First-principles data

Q: What does LAK ΔSCF on r2SCAN geometries give for a random atom in amorphous InGaZnO_x (In/Ga/Zn molar ratio 1/3/6) (pristine) (remark: not checked against measurements; a learned potential made the glass)?
A: The ΔBE(O 1s) vs. the defect-free film's O mean, avg. of the 9 sites bonded to 1 Ga + 2 Zn is -0.16 eV, the ΔBE(O 1s) vs. the defect-free film's O mean, avg. of the 9 sites bonded to 1 Ga + 3 Zn is 0.00 eV, the ΔBE(O 1s) vs. the defect-free film's O mean, avg. of the 3 sites bonded to 1 In + 2 Ga is 0.29 eV, the average O 1s chemical shift for oxygen bonded to 1 In, 1 Ga and 1 Zn (6 sites, relative to the mean oxygen binding energy in the defect-free film) is -0.10 eV, the average O 1s chemical shift for oxygen bonded to 1 In, 1 Ga and 2 Zn (7 sites, relative to the mean oxygen binding energy in the defect-free film) is -0.05 eV and the ΔBE(O 1s) vs. the defect-free film's O mean, avg. of the 3 sites bonded to 1 In + 2 Zn is -0.75 eV.

Task: estimate the r2SCAN with half a core hole result for an O atom (neighbours Ga at 1.85 Å (which has 4 O), Ga at 1.87 Å (4 O), Ga at 1.92 Å (4 O); 3.99 Å from the defect) at an O vacancy (charge +2; the missing O was bonded to 2 Ga and 1 Zn; nearest metals Ga at 2.1 Å, Zn at 2.1 Å, Ga at 2.5 Å, Zn at 2.8 Å and Ga at 3.1 Å) in amorphous Ga-Zn oxide (Ga:Zn = 2:1) (remark: such values missed their lab check; a learned potential made the glass; includes a lasting rearrangement of the glass).
Answer: ΔE_onset (O K-edge XAS, relative to the same atom without the defect) 0.57 eV and O K-edge XAS centroid shift vs. the same atom in the defect-free structure 0.08 eV

Q: What does ωB97X-D3(BJ) give for the product complex of the gas-phase protolysis Ru(MeCp)2 + N2H4 → Ru(NH2NH)(MeCp) + MeCpH (singlet; MeCpH: 1-methylcyclopentadiene)?
A: The d(H–C) for the bond formed by the reaction is 1.10 Å and the Mayer bond order of the new H–C bond made by the reaction is 0.93.

Q: What does RPBE//rev-vdW-DF2 give for cyclo[C(CHCH₂)CH(O)CHCHCH]_ad + O_ad → cyclo[C(CHCH)CH(O)CHCHCH]_ad + OH_ad on the (100) surface of Rh?
A: The activation energy Ea (reference: reactants adsorbed separately) is 1.53 eV.